Cu2O(100) with 5.6 bridging OH per nm² (a model of copper's native oxide) versus amorphous SiO2 with 4.1 OH per nm², initial uptake of tricarbonyl(1,3-cyclohexadiene)ruthenium with no inhibitor, precursor at 10 Pa
functional: transition-state theory on optB88-vdW//r2SCAN+rVV10 (no better than guessing on published processes)
remark: r2SCAN+rVV10 missed its lab check on sticking probabilities; first steps on ideal surfaces, not a film's selectivity; one patch of a glass that a learned potential made; the limits are for a further step that takes 1 s or no time; the slab has a lower form; this approach missed its lab check on selectivity; uptake on SiO2 may be too low
lower bound on log₁₀(r_Cu,ox/r_SiO2) for oxidized Cu at 150 °C: -9.6
lower bound on log₁₀(r_Cu,ox/r_SiO2) for oxidized Cu at 250 °C: -7.7
lower bound on log₁₀(r_Cu,ox/r_SiO2) for oxidized Cu at 350 °C: -6.5
log10 of the oxidized-Cu/SiO2 uptake rate ratio, upper limit, at 150 °C: -1.1
log10 of the oxidized-Cu/SiO2 uptake rate ratio, upper limit, at 250 °C: 0.7
log10 of the oxidized-Cu/SiO2 uptake rate ratio, upper limit, at 350 °C: 0.4